r2SCAN on HSE06 geometries gives a Hg atom occupying a Si lattice site in 4H-SiC (P6₃mc) (4H polytype, charge 0, spin 1, on the hexagonal site of Si, about Cs symmetry, nucleus: Hg with 4 C at 2.12 to 2.21 Å, part of the defect, 2.21 Å from the atom with the most spin) (remark: the isotropic part lacks core polarization) an isotropic hyperfine constant a_iso of mercury-199 of -895 MHz and an anisotropic ¹⁹⁹Hg hyperfine constant b (A∥ = a + 2b) of -89.3 MHz.
r2SCAN on r2SCAN+rVV10 geometries gives a C atom (bonded to 3 F and C; one of 2 alike) of intact adsorbed hexafluoroacetylacetone (enol) on clean InP(110) slab (adsorbed at an areal density of 0.68/nm²) a ground-state q_Bader(C) of 1.82 e and a peak-to-peak variation of the initial-state carbon 1s shift among like atoms of 0.22 eV.
ωB97M-V//ωB97X-D3(BJ) predicts that gaseous MoH2(EtCp)(SiH3) has a multiplicity of the most stable spin state of 3.
DFT-r2SCAN predicts that an O atom (bonded to 2 Ga and 1 Zn; 3.21 Å from the defect) at interstitial H (charge +1; as a hydroxyl; nearest metals Ga at 2.4 Å, Ga at 2.4 Å, Ga at 2.6 Å, Ga at 2.9 Å and Ga at 2.9 Å) in amorphous gallium-zinc oxide (2:1 Ga:Zn) (remark: not checked against measurements; a learned potential made the glass; includes a lasting rearrangement of the glass; without the cell's charged background, about 0.2 eV higher per unit of positive charge; with the core hole its sign may differ) has an O 1s XPS binding energy shift (initial-state approximation) referenced to the mean of all O sites in the defect-free film of -0.45 eV and a change in the atom's initial-state O 1s binding energy on introducing the defect of -0.15 eV.
r2SCAN+rVV10//rev-vdW-DF2 predicts that adsorbed Ti(CH₃)Cl₃ on the Si-terminated (111) surface of C54-phase TiSi₂ at a CH₃ precoverage of 8.8 nm⁻² (simulation cell of 1.36 nm² in the surface plane) (remark: the same calculation in rev-vdW-DF2 missed its lab check on clean surfaces; the surface itself rearranges; an adsorbed state may be short-lived; it may split as it lands; may include a further rebuilding of the surface) has a ΔE_ads (negative for stable adsorption) of -0.45 eV.
harmonic transition-state theory on rev-vdW-DF2 gives Si₃H₈(a) → SiH₃SiHSiH₃(a) + H(a) on Si-terminated Mo₃Si(110) predosed to a coverage of 7.4 Br atoms/nm² (simulation cell of 1.35 nm² in the surface plane) (remark: this method missed its lab check on clean surfaces' barriers; it may split as it lands; the saddle has no imaginary mode on a rigid slab) a log10(kf/s⁻¹) at 200 °C of -0.1, a log10(kf/s⁻¹) at 300 °C of 1.6 and a log10(kf/s⁻¹) at 400 °C of 2.8.
r2SCAN+rVV10 gives a surface Ir atom (bonded to O and 9 Ir, and to Cl of the adsorbate; 1.2 Å below the adsorbate-free surface's top heavy atom) beside reacted MoOCl4 (split into Cl3MoO (on Ir and O) and Cl (on Ir)) on (2×2) phase of fcc-site O on Ir(111) at 1/4 ML coverage (adsorbed at an areal density of 0.98/nm²) (remark: other products may be lower) an Ir–O bond length of 2.05 Å, a d_min(Ir–Ir) of 2.64 Å, a largest bond length d(Ir–Ir) of 2.87 Å and an Ir–Cl bond length to the adsorbate of 2.54 Å.
r2SCAN ΔSCF on r2SCAN+rVV10 geometries gives a C atom (bonded to H, 2 C and Sc; one of 10 alike) of intact adsorbed ScCp3 on clean Cu(111) (adsorbed at an areal density of 1.14/nm²) (remark: not checked against measurements; partly dissociated, with a bond stretched by over 18%) an initial-state part of the C 1s shift (relative to C bonded to H, 2 C and Sc in gaseous ScCp3, after adding the adsorbate-free surface's work function) of 1.70 eV.
r2SCAN+rVV10 on rescaled rev-vdW-DF2 geometries gives S in place of one Zr atom 1.1 Å below the Si-terminated ZrSi2(021) surface (axes c < a < b, S relaxes off the site) (remark: the same calculation in rev-vdW-DF2 missed its lab check on pure metals; metastable, as the impurity lies lower away from the site) a substitution energy of S for Zr (S referenced to gas-phase H₂S minus H₂, Zr to solid Zr) of 2.76 eV and a solute segregation energy (zero at the corresponding site 4.6 Å deep, negative where this site is more stable) of -1.61 eV.
transition-state theory on r2SCAN+rVV10 gives the reaction SnCl2(g) → SnCl2* (addition to dangling bonds; the Sn atom bridges the two sites) at the two atoms of one dimer (bare Ge and bare Ge) on otherwise H-covered Ge(001) with a (2×1) reconstruction (2.56 nm² slab cell) (remark: this method missed its lab check on barriers; a barrierless path may exist; a lower path may exist) a log10 of the rate constant in s⁻¹ from the adsorbed state at 300 °C of 4.9, a log10 of the rate constant in s⁻¹ from the adsorbed state at 400 °C of 6.1 and a log10 of the rate constant in s⁻¹ from the adsorbed state at 500 °C of 7.0.
rev-vdW-DF2 gives outward diffusion of H at the Ru(10-11) surface (1.5 H atoms/nm², from its most stable site up to 2.15 Å deep to that on the surface) (remark: this method missed its lab check) an overall classical barrier height (ZPE excluded) of 0.49 eV, a ZPE(TS) − ZPE(IS) of 0.04 eV and a frequency prefactor evaluated at 300 °C of 8.7e+12 s⁻¹.
harmonic transition-state theory on rev-vdW-DF2 gives Mo(NH₃)I₂* → Mo(NH₂)(HI)I* on the Mo/N-terminated β-Mo₂N(001) surface (remark: this method missed its lab check on barriers; the barrier may be far too high, as the path may not begin at the reactant's lowest pose; only an estimate, as no saddle converged) a log10(kf/s⁻¹) at 200 °C of -9.8, a log10(kf/s⁻¹) at 300 °C of -5.6, a log10(kf/s⁻¹) at 400 °C of -2.7 and a lg(k_rev/s⁻¹) at 300 °C of 4.1.